Tl₂ZnTiS₄ (C2/m) by DFT-PBE -> cell volume per atom 22.3 Å^3/atom
CaLa₂HfZn₄ (R3̄m) by MACE-MPA-0 (machine-learned potential) -> wavenumber of the lowest-lying optical phonon at the Brillouin zone centre (negative if imaginary) 50.78 1/cm